DFT results

Within PBE, Ta$_{2}$KSe$_{4}$ (P$\bar{6}$m2, No. 187) is found to have an atomic volume of 25.9 A^3/atom.

Within PBEsol slabs in finite fields, the SrIrO$_{3}$/AO-terminated BaZrO$_{3}$ heterostructure at a strain of +0% is found to have a capacitor EOT of 2.85 Å.

Within HSE (25% exact exchange in Si, 33% in Ge) defect energies in mass action, B-doped Si (10^19.4 cm⁻³) grown at 1200 °C is found to have a log10 hole carrier concentration (cm-3) of 19.40, a decimal logarithm of the solubility in atoms per cubic centimetre of 19.68 and a supersaturation Δμ of -0.131 eV.

Within r2SCAN+rVV10, zinc-blende ZnSe(110) (F$\bar{4}$3m, No. 216) is found to have a surface energy σ of 0.56 J/m^2. Experimentally, it has a surface energy of 0.6 J/m² ((110) face, fracture energy, fracture experiments).

AcTe (Fm$\bar{3}$m, No. 225) was studied in PBE, where its net magnetic moment μ equals 0.00 μB/atom.

Within r2SCAN+rVV10, Ge$_{2}$TeS$_{3}$ (C2, No. 5) is found to have a net magnetic moment μ of 0.00 μB/atom.

ZrSiS4 (P-1) was studied in r2SCAN+rVV10, where its atomic volume equals 22.4 A^3/atom.

Within r2SCAN, Sc2Hf4Si3 (I4/mcm) is found to have a net magnetic moment μ of 0.07 μB/atom.